Computed values

According to MVS, Au₆GeBi₂(101̄0) surface (P3̄m1) (slab thickness = 10.1 Å) has an electron work function of 4.49 eV.
At the r2SCAN meta-GGA level, ScZrRuIr(110) surface (F4̄3m) (slab thickness = 6.8 Å) shows an electron work function of 4.28 eV.